{"formula": "Rb2KPuF6", "sg": "P21/c", "xc": "r2SCAN+U", "volume per atom [Å³ per atom]": 21}
{"formula": "La3Co7C2", "sg": "R-3m", "xc": "r²SCAN", "volume per atom [Å³ per atom]": 14}
{"formula": "ScNiPb", "sg": "P-62m", "xc": "r²SCAN", "volume per atom [Å³ per atom]": 18}
{"formula": "YMg2Cu2", "sg": "P21/m", "xc": "r²SCAN", "volume per atom [Å³ per atom]": 20}
{"formula": "MnNbTe2", "sg": "Cmce", "xc": "r2SCAN+rVV10", "volume per atom [Å³ per atom]": 25}
{"formula": "Sr3RhPd", "sg": "P21/c", "xc": "r²SCAN", "volume per atom [Å³ per atom]": 31}
{"formula": "SrNi3Ga2", "sg": "P6/mmm", "xc": "r²SCAN", "volume per atom [Å³ per atom]": 16}
{"formula": "BeMnSi2O6", "sg": "C2/c", "xc": "r2SCAN+U", "volume per atom [Å³ per atom]": 11}
{"formula": "Sr10Cu5W4MoO30", "sg": "I4/m", "xc": "r2SCAN+U", "volume per atom [Å³ per atom]": 12}
{"formula": "NaBaNpCl6", "sg": "P-31c", "xc": "r2SCAN+rVV10", "volume per atom [Å³ per atom]": 32}
{"formula": "CaMg3Ni", "sg": "Cmmm", "xc": "r²SCAN", "volume per atom [Å³ per atom]": 22}
{"formula": "NaNi2Mo2O10H3", "sg": "C2/m", "xc": "r2SCAN+U", "volume per atom [Å³ per atom]": 11}
{"formula": "RbFe2AuCl8", "sg": "P-1", "xc": "r2SCAN+U+rVV10", "volume per atom [Å³ per atom]": 28}
{"formula": "Na3La2NpS6", "sg": "C2/m", "xc": "r2SCAN+rVV10", "volume per atom [Å³ per atom]": 25}
{"formula": "SrGe3Cl8", "sg": "Cm", "xc": "r2SCAN+rVV10", "volume per atom [Å³ per atom]": 28}
{"formula": "Mn2Rh5CuB2", "sg": "P4/mbm", "xc": "r²SCAN", "volume per atom [Å³ per atom]": 12}